BaPtGe3 (I4mm, #107) was studied in DFT (r2SCAN), where its density of states within about 0.2 eV of the Fermi level equals 0.344 states/eV per atom. Within DFT-LDA, the (11-20) surface plane of IrCo3Ni2 (P3m1, #156) (3.8 Å thin film) is found to have a density of states within about 0.2 eV of the Fermi level of 1.737 states/eV per atom, a spin polarisation near the Fermi level of -46.43 % and a largest spin moment on one atom of 1.896 μB. Within DFT (r2SCAN), the (100) surface of SnZn2Sb2 (I4cm) (4.2 Å film) (remark: doubtful) is found to have a density of states within about 0.2 eV of the Fermi level of 0.408 states/eV per atom. Within BEEF-vdW, the (001) surface plane of Mn6Co5Ni (Immm, #71) (6.0 Å thin film) is found to have a density of states within about 0.2 eV of the Fermi level of 1.095 states/eV per atom and a largest spin moment on one atom of 3.461 μB. Within MS-PBEl, the (110) surface plane of MgLaYAg (P4mm, #99) (7.9 Å thin film) is found to have a density of states within about 0.2 eV of the Fermi level of 1.123 states/eV per atom. Within DFT (PBEsol), the (11-20) surface plane of Mg4PtSi2 (R-3m, #166) (4.4 Å thin film) is found to have a density of states within about 0.2 eV of the Fermi level of 0.476 states/eV per atom. Within DFT (PBEsol), the (11-20) surface of Nb2CuC (P63/mmc) (7.8 Å film) is found to have a density of states within about 0.2 eV of the Fermi level of 0.720 states/eV per atom. Within LDA+SOC, SrCaAg (I4mm) is found to have a density of states within about 0.2 eV of the Fermi level of 0.892 states/eV per atom and a mean Fermi velocity of 4.022 10⁵ m/s. Within DFT (r2SCAN), the (100) surface plane of PuPt2Si2 (P4/nmm, #129) (6.3 Å thin film) (remark: not the ground state) is found to have a density of states within about 0.2 eV of the Fermi level of 1.252 states/eV per atom, a spin polarisation near the Fermi level of 61.06 % and a largest spin moment on one atom of 5.282 μB. Within DFT (PBEsol), the (11-20) surface plane of Au2SnSb (R-3m, #166) (6.1 Å thin film) is found to have a density of states within about 0.2 eV of the Fermi level of 0.530 states/eV per atom. Within DFT-LDA, the (11-20) surface plane of AuIn2SnBi (P3m1, #156) (4.5 Å thin film) (remark: doubtful) is found to have a density of states within about 0.2 eV of the Fermi level of 0.445 states/eV per atom. Within hybrid DFT (HSE06), a (100)-oriented film of Pd2Au2Bi (roughly 14 angstroms thick, using the ordered phase's crystallographic axes, outermost gold atoms replaced by copper) is found to have a density of states within about 0.2 eV of the Fermi level of 0.373 states/eV per atom. The (110) surface plane of Rh2CoSe6 (C2/m, #12) (3.6 Å thin film) was studied in DFT (r2SCAN), where its density of states within about 0.2 eV of the Fermi level equals 0.416 states/eV per atom, its spin polarisation near the Fermi level equals -10.32 % and its largest spin moment on one atom equals 1.406 μB. The (010) surface of ZrTi4Ir (C2/m) (6.7 Å film) was studied in hybrid DFT (HSE06), where its density of states within about 0.2 eV of the Fermi level equals 0.897 states/eV per atom. Within DFT (r2SCAN), the (001) surface plane of Ta2TiO6 (P4_2/mnm, #136) (17.8 Å thin film) is found to have a density of states within about 0.2 eV of the Fermi level of 0.239 states/eV per atom, a spin polarisation near the Fermi level of 78.23 % and a largest spin moment on one atom of 0.801 μB. Sr2O5I (C2, #5) was studied in DFT (r2SCAN), where its density of states within about 0.2 eV of the Fermi level equals 0.439 states/eV per atom. Within DFT (r2SCAN), the (001) surface of orthorhombic PtSi (Pnma) (5.9 Å film) is found to have a density of states within about 0.2 eV of the Fermi level of 0.496 states/eV per atom. The (010) surface plane of V4NiGa (Cmmm, #65) (6.2 Å thin film) was studied in DFT-LDA, where its density of states within about 0.2 eV of the Fermi level equals 1.572 states/eV per atom. Within r²SCAN+D3(BJ), the (001) surface of HfMoGe (Pnma) (8.3 Å film) is found to have a density of states within about 0.2 eV of the Fermi level of 0.574 states/eV per atom. The (11-20) surface plane of Mg3Y4Bi (R-3m, #166) (10.6 Å thin film) was studied in DFT (r2SCAN), where its density of states within about 0.2 eV of the Fermi level equals 0.907 states/eV per atom. Within hybrid DFT (HSE06), the (101) surface plane of Hf4NiAl (P4/mcc, #124) (8.1 Å thin film) is found to have a density of states within about 0.2 eV of the Fermi level of 0.739 states/eV per atom. Pd7GaAs2 (I4/mmm, #139) was studied in DFT (PBEsol), where its density of states within about 0.2 eV of the Fermi level equals 0.345 states/eV per atom, its shear modulus (Hill average) equals 55.07 GPa, its Young's modulus (Hill average) equals 149.2 GPa, its elastic constant C11 equals 224.7 GPa, its elastic constant C12 equals 149.7 GPa and its elastic constant C13 equals 145.1 GPa. Ir3RhIn4 (I4/mmm) was studied in DFT (PBEsol), where its density of states within about 0.2 eV of the Fermi level equals 0.512 states/eV per atom. The (010) surface of Zr2CoSi (Pmc21) (10.6 Å film) was studied in optB88-vdW, where its density of states within about 0.2 eV of the Fermi level equals 1.038 states/eV per atom.